Computed values

Within DFT-r2SCAN, a neutral lanthanum vacancy (V_La) (3-fold site) in La₃P₂ [R3̄m] (35-atom simulation cell) is found to have a D(E) averaged from about 0.4 eV below to about 0.4 eV above E_F of 0.800 states/eV per atom.
LaRuIn4 [Pmma] was studied in DFT-PBEsol, where its D(E) averaged from about 0.4 eV below to about 0.4 eV above E_F equals 0.473 states/eV per atom, its Voigt–Reuss–Hill shear modulus equals 39.95 GPa, its isotropic Young's modulus in the Voigt–Reuss–Hill (VRH) scheme equals 103.2 GPa, its Hill-averaged Poisson ratio equals 0.291, its v_L (polycrystal) equals 4.003 km s⁻¹ and its isotropic aggregate V_S equals 2.174 km s⁻¹.
A neutral zinc vacancy (V_Zn) in Ti₅ZnAl₄ [P4/mmm] (40-atom simulation cell) was studied in OFR2, where its D(E) averaged from about 0.4 eV below to about 0.4 eV above E_F equals 0.905 states/eV per atom.
The (101) surface of Ba4AsP [P4/mmm] (17.6 Å film) was studied in DFT-HSE06 (remark: doubtful: it includes the strain energy of another functional's geometry), where its surface formation energy equals 0.34 J/m2.
Within DFT-HSE06, phosphorus substituting for oxygen (P_O) (4-fold site) in BaNb₄O₆ [Cmmm] (1/18 substitution) is found to have a D(E) averaged from about 0.4 eV below to about 0.4 eV above E_F of 0.185 states/eV per atom.
The (101) facet of tristrontium aluminate [I4/mmm] (film 3.7 angstroms in thickness) was studied in DFT-r2SCAN, where its CBM depth below vacuum equals 1.84 eV.
Within DFT-r2SCAN, Zn₂GaPN₄ [I4̄] is found to have a compression modulus of 200 GPa.
Within DFT (LDA), ruthenium substituting for rhodium (Ru_Rh) (site 2 of 2) in SrRh₂P₂ [P3₂21] (1/12 substitution) is found to have a theoretical HOMO-LUMO gap of 0.000 eV.